First-principles data

vacant O site near the interface of orthorhombic-phase HfO2(100) on amorphous SiO2, 5.0 Å into the amorphous SiO2 from interface 1, total charge 0, reaction: Si-Si + a free H atom → Si• + H-Si, or a bridge of H; LC-ωPBE (remark: one path at one site in one model; an end point may not be fully relaxed; may include a change elsewhere in the stack; the path dips below its end; not checked against measurements); final-state energy relative to the neutral site and a free H atom: -1.20 eV
O vacancy near the interface of SiO2 on polar 4H-SiC surfaces, 3.5 Å into the amorphous SiO2 from interface 1, the Si face, (0001), of 4H-SiC against SiO2, total charge 0, reaction: Si-Si + a free H atom → Si• + H-Si, or a bridge of H; RPBE (remark: one path at one site in one model; the products have a lower arrangement; not checked against measurements); final-state energy relative to the neutral site and a free H atom: -1.27 eV